Benchmark for Pt8In2P (P4/mmm)

Lattice constant c: calculated: r2SCAN 11.1 Å; PBE 11.19 Å | lab: 11.02 Å (tetragonal)
Lattice constant a: calculated: r2SCAN 3.971 Å; PBE 4.004 Å | lab: 3.95 Å (tetragonal)